Calculated properties

DD-r²SCANH with spin-orbit coupling predicts that LiMo2O8Sc in P-3m1, no. 164 has a DD-r²SCANH direct–fundamental gap difference E_g,dir − E_g of 0.02 eV. DD-r²SCANH with spin-orbit coupling gives zircon-type LuVO4 in I41/amd a DD-r²SCANH direct–fundamental gap difference E_g,dir − E_g of 0.00 eV. DD-r²SCANH with spin-orbit coupling gives MgGa2SiN4 in Pmn21 a DD-r²SCANH direct–fundamental gap difference E_g,dir − E_g of 0.08 eV. DD-r²SCANH with spin-orbit coupling predicts that TlLaCd3Se5 in P3m1 has a DD-r²SCANH direct–fundamental gap difference E_g,dir − E_g of 0.05 eV.